Ag9Cu (C2/m) by MS-PBEl → calculated band gap 0.00 eV